DFT results

## C6H10GdN3O11P2 (space group C2/c)
r2SCAN+rVV10 results
minimum Gd–O interatomic distance: 2.29 Å

## tetragonal Nb-Ru-Al compound Nb2Ru3Al (space group P4/mmm)
r2SCAN results
minimum Ru–Al interatomic distance: 2.65 Å
minimum Nb–Ru interatomic distance: 2.68 Å

## orthorhombic ZrFe4Ge2 (zirconium iron germanide) (space group Pnnm)
r2SCAN results
shortest Fe–Fe bond length: 2.39 Å
minimum Fe–Ge interatomic distance: 2.39 Å
minimum Zr–Ge interatomic distance: 2.92 Å

## tetragonal CsRb2Mg2Cl7 (cesium rubidium magnesium chloride) (space group I4/mmm)
r2SCAN+rVV10 results
minimum Mg–Cl interatomic distance: 2.47 Å
minimum Rb–Cl interatomic distance: 3.23 Å
minimum Cs–Cl interatomic distance: 3.53 Å

## triclinic Li2CuMgF6 (lithium copper magnesium fluoride) (space group P1)
r2SCAN results
minimum Li–F interatomic distance: 1.87 Å
minimum Cu–F interatomic distance: 1.91 Å
minimum Mg–F interatomic distance: 1.94 Å

## rhombohedral Pa2Ru3Si (protactinium ruthenium silicide) (space group R-3m)
r2SCAN results
minimum Ru–Si interatomic distance: 2.48 Å
minimum Pa–Ru interatomic distance: 2.83 Å

## tetragonal SrPuV2O8 (strontium plutonium vanadium oxide) (space group I-4m2)
r2SCAN results
minimum V–O interatomic distance: 1.71 Å
minimum Pu–O interatomic distance: 2.36 Å
minimum Sr–O interatomic distance: 2.45 Å

## rhombohedral Eu2SI2 (space group R-3m)
r2SCAN+rVV10 results
minimum Eu–S interatomic distance: 2.98 Å
minimum Eu–I interatomic distance: 3.19 Å

## orthorhombic Sc5Zr5Sb6 (scandium zirconium antimonide) (space group Amm2)
r2SCAN results
minimum Sc–Sb interatomic distance: 2.86 Å
minimum Zr–Sb interatomic distance: 2.89 Å
shortest Zr–Zr bond length: 2.91 Å

## Sc2Te (space group Immm)
r2SCAN results
shortest Sc–Sc bond length: 2.87 Å
minimum Sc–Te interatomic distance: 2.96 Å

## tetragonal Mg-Hf-Ir compound MgHf2Ir3 (space group P4/mmm)
r2SCAN results
minimum Hf–Ir interatomic distance: 2.73 Å
minimum Mg–Ir interatomic distance: 2.78 Å

## tetragonal Ta-Pd-Ga compound TaPdGa (space group I4mm)
r2SCAN results
minimum Pd–Ga interatomic distance: 2.62 Å
minimum Ta–Ga interatomic distance: 2.78 Å

## triclinic C22H24N2O6S (space group P1)
r2SCAN+rVV10 results
minimum C–H interatomic distance: 1.08 Å
minimum C–O interatomic distance: 1.22 Å
minimum O–N interatomic distance: 1.22 Å
shortest C–C bond length: 1.33 Å
minimum O–S interatomic distance: 1.44 Å
minimum C–N interatomic distance: 1.46 Å

## Y3Ni2Sn4 (space group C2/m)
r2SCAN results
minimum Ni–Sn interatomic distance: 2.56 Å
minimum Y–Ni interatomic distance: 2.85 Å
minimum Y–Sn interatomic distance: 3.13 Å

## tetragonal Pd-Pt-Cu compound Pd4PtCu5 (space group P4/mmm)
r2SCAN results
minimum Pd–Cu interatomic distance: 2.58 Å
minimum Pt–Cu interatomic distance: 2.59 Å

## orthorhombic LiTl2MnCl5 (lithium thallium manganese chloride) (space group Cmc21)
r2SCAN+U+rVV10 results
minimum Li–Cl interatomic distance: 2.28 Å
minimum Mn–Cl interatomic distance: 2.48 Å
minimum Tl–Cl interatomic distance: 3.05 Å

## CaO (space group Cmcm)
r2SCAN results
minimum Ca–O interatomic distance: 2.27 Å

## triclinic Cs2Pu3O14Se2 (space group P-1)
r2SCAN results
minimum Se–O interatomic distance: 1.69 Å
minimum Pu–O interatomic distance: 1.77 Å
minimum Cs–O interatomic distance: 3.02 Å

## orthorhombic Au-In-Sn compound AuInSn2 (space group Cmcm)
r2SCAN results
minimum Au–In interatomic distance: 2.81 Å
minimum Au–Sn interatomic distance: 2.84 Å

## monoclinic NiMgGe2O6 (space group C2/c)
r2SCAN+U results
minimum Ge–O interatomic distance: 1.71 Å
minimum Mg–O interatomic distance: 2.02 Å
minimum Ni–O interatomic distance: 2.04 Å

## monoclinic KCsSb2O4 (space group C2)
r2SCAN results
minimum Sb–O interatomic distance: 1.97 Å
minimum K–O interatomic distance: 2.72 Å
minimum Cs–O interatomic distance: 2.91 Å

## monoclinic Na3PaSn2Se6 (sodium protactinium tin selenide) (space group C2/m)
r2SCAN+rVV10 results
minimum Pa–Se interatomic distance: 2.78 Å
minimum Sn–Se interatomic distance: 2.96 Å
minimum Na–Se interatomic distance: 2.97 Å

## rhombohedral Li3YSe3 (lithium yttrium selenide) (space group R-3)
r2SCAN results
minimum Li–Se interatomic distance: 2.54 Å
minimum Y–Se interatomic distance: 2.86 Å

## orthorhombic YRu2Ge3 (yttrium ruthenium germanide) (space group Cmcm)
r2SCAN results
minimum Ru–Ge interatomic distance: 2.42 Å
minimum Y–Ge interatomic distance: 2.97 Å

## orthorhombic Pr3ReO7 (praseodymium rhenium oxide) (space group Cmcm)
r2SCAN results
minimum Re–O interatomic distance: 1.96 Å
minimum Pr–O interatomic distance: 2.31 Å

## trigonal UZr2S6 (uranium zirconium sulfide) (space group P-31m)
r2SCAN+rVV10 results
minimum Zr–S interatomic distance: 2.58 Å
minimum U–S interatomic distance: 2.68 Å

## cubic Rb2LiPuCl6 (rubidium lithium plutonium chloride) (space group Fm-3m)
r2SCAN+U results
minimum Li–Cl interatomic distance: 2.55 Å
minimum Pu–Cl interatomic distance: 2.70 Å
minimum Rb–Cl interatomic distance: 3.71 Å

## elpasolite EuLiCs2Cl6
r2SCAN+rVV10 results
minimum Li–Cl interatomic distance: 2.56 Å
minimum Eu–Cl interatomic distance: 2.67 Å
minimum Cs–Cl interatomic distance: 3.70 Å

## WAs2 (space group Cmc21)
r2SCAN results
shortest As–As bond length: 2.40 Å
minimum W–As interatomic distance: 2.59 Å

## La6PtN4 (space group Cmcm)
r2SCAN results
minimum La–N interatomic distance: 2.52 Å
minimum La–Pt interatomic distance: 2.91 Å

## Ag3RhCl2F6 (space group C2/m)
r2SCAN results
minimum Rh–F interatomic distance: 1.90 Å
minimum Ag–Cl interatomic distance: 2.45 Å
minimum Ag–F interatomic distance: 2.45 Å

## tetragonal Au-Cu-Al compound Au2CuAl (space group P4/mmm)
r2SCAN results
minimum Au–Al interatomic distance: 2.71 Å
minimum Au–Cu interatomic distance: 2.71 Å